| Crystal | Symmetry | Theory | Result |
|---|---|---|---|
| CuEr2KSe4 | Cmcm | r2SCAN | elastic constant C44 21.8 GPa; elastic constant C55 27.9 GPa; elastic constant C66 41.0 GPa |
| Al9Si2O19B | Cm | r2SCAN | elastic constant C46 5.7 GPa |
| Al11PdLa | C2/m | r2SCAN | elastic constant C46 -9.9 GPa |
| Zn4ScY5 | Pmmm | r2SCAN | elastic constant C11 97.8 GPa; elastic constant C12 39.9 GPa; elastic constant C13 43.3 GPa; elastic constant C22 97.1 GPa; elastic constant C23 44.7 GPa; elastic constant C33 84.9 GPa |
| delafossite RhCuO2 | - | r2SCAN | elastic constant C11 239 GPa; elastic constant C12 109 GPa; elastic constant C13 159 GPa; elastic constant C33 427 GPa; elastic constant C44 27.1 GPa; elastic constant C14 -6.8 GPa |
| Ce2Ge3O9 | P-1 | r2SCAN+U | elastic constant C11 285 GPa; elastic constant C12 93.5 GPa; elastic constant C13 108 GPa; elastic constant C22 204 GPa; elastic constant C23 117 GPa; elastic constant C33 246 GPa |
| Bi2Fe4O9 | Pbam | r2SCAN+U | elastic constant C11 108 GPa; elastic constant C12 67.6 GPa; elastic constant C13 59.7 GPa; elastic constant C22 141 GPa; elastic constant C23 65.3 GPa; elastic constant C33 183 GPa |
| Ta2CrZn2O8 | P-1 | r2SCAN+U | elastic constant C11 245 GPa; elastic constant C12 118 GPa; elastic constant C13 70.6 GPa; elastic constant C22 227 GPa; elastic constant C23 94.0 GPa; elastic constant C33 173 GPa |
| BaTa2O6 | C2/m | r2SCAN | elastic constant C11 132 GPa; elastic constant C12 70.8 GPa; elastic constant C13 70.5 GPa; elastic constant C22 240 GPa; elastic constant C23 51.7 GPa; elastic constant C33 146 GPa |
| Pd5Ni4 | Immm | r2SCAN | elastic constant C44 99.9 GPa; elastic constant C55 99.8 GPa; elastic constant C66 52.0 GPa |
| Ga2Ca3P4 | C2/c | r2SCAN | elastic constant C46 -5.8 GPa |
| SrPt2CuSi2 | P-3m1 | r2SCAN | elastic constant C11 210 GPa; elastic constant C12 130 GPa; elastic constant C13 57.7 GPa; elastic constant C33 143 GPa; elastic constant C44 35.3 GPa; elastic constant C14 23.1 GPa |
| FeSiF6 | P-1 | r2SCAN+U | elastic constant C44 55.5 GPa; elastic constant C55 29.6 GPa; elastic constant C66 16.2 GPa; elastic constant C14 -24.5 GPa; elastic constant C15 11.0 GPa; elastic constant C16 4.3 GPa |
| Pt5AgAs | P4/mmm | r2SCAN | elastic constant C11 265 GPa; elastic constant C12 200 GPa; elastic constant C13 169 GPa; elastic constant C33 258 GPa; elastic constant C44 56.7 GPa; elastic constant C66 98.5 GPa |
| CsBe4(BO3)3 | Pnma | r2SCAN | elastic constant C11 146 GPa; elastic constant C12 77.4 GPa; elastic constant C13 55.7 GPa; elastic constant C22 208 GPa; elastic constant C23 63.1 GPa; elastic constant C33 78.9 GPa |
| dehydrated dioptase (CuSiO3) | - | r2SCAN | elastic constant C11 148 GPa; elastic constant C12 70.9 GPa; elastic constant C13 59.4 GPa; elastic constant C33 128 GPa; elastic constant C44 38.8 GPa; elastic constant C14 18.2 GPa |
| Pt5RhSc4 | C2/m | r2SCAN | elastic constant C11 248 GPa; elastic constant C12 133 GPa; elastic constant C13 114 GPa; elastic constant C22 216 GPa; elastic constant C23 144 GPa; elastic constant C33 264 GPa |
| FeYC2 | Amm2 | r2SCAN | elastic constant C11 217 GPa; elastic constant C12 50.9 GPa; elastic constant C13 77.3 GPa; elastic constant C22 390 GPa; elastic constant C23 132 GPa; elastic constant C33 309 GPa |
| MnBi2Se4 | C2/m | r2SCAN+rVV10 | elastic constant C46 7.5 GPa |
| TaNb2W2Mo4 | C2/m | r2SCAN | elastic constant C44 100 GPa; elastic constant C55 139 GPa; elastic constant C66 74.8 GPa; elastic constant C15 0.1 GPa; elastic constant C25 0.7 GPa; elastic constant C35 0.2 GPa |
| Ni5LaGe2 | Immm | r2SCAN | elastic constant C11 195 GPa; elastic constant C12 97.9 GPa; elastic constant C13 111 GPa; elastic constant C22 262 GPa; elastic constant C23 84.1 GPa; elastic constant C33 245 GPa |
| alpha-La2S3 | - | r2SCAN+rVV10 | elastic constant C11 136 GPa; elastic constant C12 47.4 GPa; elastic constant C13 58.0 GPa; elastic constant C22 137 GPa; elastic constant C23 51.6 GPa; elastic constant C33 96.4 GPa |
| VIn2ZnO6 | P1 | r2SCAN+U | elastic constant C11 291 GPa; elastic constant C12 141 GPa; elastic constant C13 84.0 GPa; elastic constant C22 246 GPa; elastic constant C23 71.4 GPa; elastic constant C33 180 GPa |
| Ta3YO9 | P1 | r2SCAN | elastic constant C44 54.0 GPa; elastic constant C55 54.7 GPa; elastic constant C66 116 GPa; elastic constant C14 5.4 GPa; elastic constant C15 1.0 GPa; elastic constant C16 8.0 GPa |